DFT results

With r2SCAN+rVV10 with HSE06 band edges, we obtain for Sn on Mg's site in Mg4SnSe6 (space group Cc) (site 4a at 0.13 0.1 0.79) (remark: further charges may be stable) a no. of unpaired e⁻ (charge +2) of 0.00, a no. of unpaired e⁻ (charge +1) of 1 and a no. of unpaired e⁻ (charge 0) of 0.00.
With r2SCAN with HSE06 band edges, we obtain for vanadium substituting for Mg in orthorhombic Ca<sub>4</sub>MgSi<sub>2</sub>N<sub>6</sub> (space group Fddd) a no. of unpaired e⁻ (charge +2) of 1, a no. of unpaired e⁻ (charge +1) of 2, a no. of unpaired e⁻ (charge 0) of 3 and a no. of unpaired e⁻ (charge -1) of 4.